First-principles data

[r²SCAN] gallium nitride (GaN) (P6₃mc, hexagonal), V_Ga-mediated La_Ga diffusion, wurtzite, q = -3: E_m in the (0 0 1) plane = 2.73 eV, upper limit on E_mig for 3D diffusion = 3.01 eV